Simulation summary

With DFT-LDA, we obtain for a sheet of W2S3Se (+2% uniaxial strain along a shortest lattice vector) a calculated band gap of 1.61 eV.
With r2SCANh, we obtain for NbO6ScSr2 [I4/m] (+3% strain applied along the [100] axis) a calculated band gap of 4.20 eV.
Calculations on Mo3SnTe8 [Pm] with DFT (r2SCAN) yield a calculated band gap of 0.00 eV.
Calculations on Au4SSe [Amm2] with PBEsol+D3(BJ) (remark: doubtful: the gap is so narrow that the bands may be crossed or inverted) yield a calculated band gap of 0.07 eV.
With DFT (PBE), we obtain for AsCa2In2Sb [P4mm] (constrained to the Hg2Ca2AsSb lattice) a calculated band gap of 0.00 eV.
Calculations on HgSe2Zn [P3m1] with WC yield a calculated band gap of 0.00 eV.
Calculations on Ge4NbTi [F222] (biaxially strained by -1.5% in the (001) plane) with DFT (PBEsol) yield a calculated band gap of 0.00 eV.
Calculations on Pb4Se5Sn [I4/mmm] (ε_biax = +2.4% in the (001) plane, all other strains zero) with hybrid DFT (HSE06) yield a calculated band gap of 0.48 eV.
Calculations on lithium hexafluoromanganate(IV) (Li2MnF6) [P-31c] with HSE03 yield a calculated band gap of 4.95 eV.
With DFT-LDA, we obtain for a 2D sheet of NbS2Se2W (in-plane strain: -0.75%, biaxial) a calculated band gap of 0.00 eV.
With HSE06@PBE, we obtain for B12PbSn [P4/mmm] (at 3 GPa) a calculated band gap of 1.38 eV.
With GFN1-xTB (tight binding), we obtain for HfO8Ti3 [Cmmm] a calculated band gap of 1.48 eV.
Calculations on MgSb2Si [Pna21] with DFT (r2SCAN) yield a calculated band gap of 1.01 eV.
With DFT-LDA, we obtain for chalcopyrite copper gallium telluride (ε_biax = +1.6% in the (001) plane, all other strains zero) a calculated band gap of 0.00 eV. In the lab, unstrained CuGaTe2 (chalcopyrite, I-42d) shows a band gap of 1.2 eV (300 K).
Calculations on a sheet of InTe (+1% biaxial strain in its plane) with GLLB-SC yield a calculated band gap of 2.06 eV.
Calculations on hexagonal Pd2Ge [P-62m] (+3% biaxial strain in the (0001) plane) with r2SCAN+rVV10 yield a calculated band gap of 0.00 eV.